Computed values

Q: What does MACE-MPA-0 (machine-learned potential) give for Al1 Mo1 Pt2 in P4/mmm, No. 123?
A: The atomic volume is 14.8 Å³/atom.

Task: estimate the GFN1-xTB (tight binding) result for In3P2As in P-3m1.
Answer: atomic volume 19.8 Å³/atom